Simulation summary

r²SCAN+rVV10 predicts that the (11-1) surface of Ag8In7TcTe8Se8 in C2 (remark: may be polar) has a surface formation energy of 0.5 J/m².

r2SCAN predicts that the (0 1 1) facet of Y12Cu5Bi in #71 (remark: perhaps lowered by a distortion) has a surface formation energy of 1.0 J/m².

r²SCANh predicts that RuTaO4 in #109 has a V/N of 11 A^3/atom.

r2SCAN gives a neutral Cu vacancy (V_Cu) in Cu3AsS4 in #215 a change in total supercell magnetisation on introducing a vacancy of 0.00 μ_B.